Computed values

the reaction CH4* → CH3* + H* on Si-terminated NbSi2(10-12) was studied in harmonic transition-state theory on optB88-vdW//rev-vdW-DF2 (remark: the same calculation in rev-vdW-DF2 missed its lab check on barriers; the surface itself rearranges), where its log10 of the forward rate coefficient in s⁻¹ at 200 °C equals -1.2, its log10 of the forward rate coefficient in s⁻¹ at 300 °C equals 0.8, its log10 of the forward rate coefficient in s⁻¹ at 400 °C equals 2.1, its log10 of the reverse rate constant in s⁻¹ at 300 °C, per site at unit coverages equals 0.4 and its base-10 logarithm of the reactive sticking coefficient at 300 °C equals -10.4.